First-principles data

Task: estimate the r2SCAN meta-GGA result for Cu2GeO4 [C2/c] (-1% isotropic strain within the (110) plane).
Answer: calculated electronic band gap 0.9 eV

Q: What does HSE06 hybrid DFT give for InNi2Ta [P4/mmm] (at the lattice parameters of AlTaNi2)?
A: The D(E) averaged from about 0.2 eV below to about 0.2 eV above EF is 0.570 states/eV per atom, the average Fermi velocity is 5.759 10⁵ m/s, the elastic modulus C11 is 247.4 GPa, the elastic modulus C12 is 316.6 GPa, the elastic modulus C13 is 292.6 GPa and the elastic modulus C33 is 340.3 GPa.

Task: estimate the HISS result for BGa2Mn2Y2 [C2/m] (+1% isotropic strain within the (100) plane) (remark: doubtful: it relaxed to a cell whose proportions differ from the given one's by over 8%).
Answer: atomic volume 17 Å³/atom

Task: estimate the PET-OMat-S (machine-learned potential) result for PbBi2O6 [P-31m].
Answer: compression modulus 74 GPa